Compound, Case, Method, Remark, (+5/+4) charge transition level above the VBM of amorphous InGaZnO4 [eV]
V_O + N near the interface of a-SiO2 on a-InGaZnO4 (model 2), "a-InGaZnO4 side of interface 1, d = 2.3 Å", TASK, one site in one model; a metastable level in HSE06; the glass itself may hold the carrier; the defect moves or rebonds away from this site; a nearby site is lower; a lower state of another sort isn't counted; includes a wider rearrangement of the stack; an unsure charge correction; the same calculation in HSE06 missed its lab check, 1.54